Simulation summary

Mg3Ge3Se4S2 (space group P-3m1, #164) | HSE06+D3 | calculated least direct gap: 0.79 eV | density: 4.76 g/cm³ | energy above competing phases: 73 meV/atom
Bi2Se3 (space group P-3m1) | HSE06+D3 | calculated least direct gap: 0.76 eV | density: 7.79 g/cm³ | energy above competing phases: 12 meV/atom [experiment: Bi2Se3 (R-3m): density 7500 kg/m³; Bi2Se3 (tetradymite, R-3m): band gap 0.27 eV (298 K)]
Al3GaAs4 (space group P-43m, #215) | DFT-HSE06 | calculated least direct gap: 2.07 eV [experiment: Ga0.25Al0.75As (alloy, F-43m): smallest direct gap 2.42 eV (300 K, Schottky barrier photoresponse)]
AuAgNa2O4 (space group P2/m, #10) | DFT-HSE06 | calculated least direct gap: 2.70 eV